First-principles data

We ran r2SCAN on ordered InSe0.5S0.5 (space group P4/nmm) (m/n superlattice, m = 4, n = 4) (remark: doubtful: the k-mesh, or the interpolation on it, may be too coarse) and found that its mean distance to the closest neighbouring atom is 2.775 Å, its unit-cell parameter a is 4.133 Å and its cell length c is 22.44 Å.